[r²SCANh] SnAs (Pbam): theoretical smallest valence-to-conduction band separation at the same k-point = 1.79 eV, density = 4.76 g cm⁻³, energy above the convex hull of competing phases = 8 meV/atom
[r2SCAN] FeRhAl2 (I4/mmm), (213) facet: γ_surf = 2.14 J m-2
[the study of a defect (r²SCAN, against HSE06's band edges, with one trapped carrier's self-interaction removed)] ordered Sr0.5Ca1.5PI (R-3m), Rb_Sr: ΔH_f of the defect at E_F = E_VBM + E_g/2 in its most favorable growth limit = 1.94 eV
[PBEsol] Ac3Co2Ni4B6C3 (I4/mmm), (114) facet, spin-unpolarized: γ_surf = 1.40 J m-2